DFT results

[Monte Carlo on r²SCAN's valleys] MgZnO₂ (Pna2₁), bands: r2scan, direction: fastest, kelvin: 300, field: 300, length: 50: electron drift velocity under an applied field of 300 kV/cm = 2.04 10⁷ cm/s, mean electron energy ⟨E⟩ (F = 300 kV/cm) = 0.167 eV, transient electron drift velocity averaged over the initial 50 nm at 300 kV/cm = 1.92 10⁷ cm/s, μe along the field (Monte Carlo) = 330 cm²/(V s)